When an ultrathin sheet of InGeTe3 (R-3, No. 148) (N = 2 layers) is calculated with HSEsol, the electron affinity is 4.3 eV. We ran sX-LDA on the (10-10) surface plane of KBiS2 (potassium bismuth disulfide) (P-3m1, No. 164) (film thickness 14.0 Å) and found that its electron affinity is 3.7 eV. When a sheet of CoCrS2Br2 (P21/m) (2 layers) is calculated with r²SCAN+rVV10, the electron affinity is 5.7 eV. We ran HSEsol on BaSrCrO4 (010) (P21/m, No. 11) (film thickness 11.5 Å) and found that its electron affinity is 1.8 eV.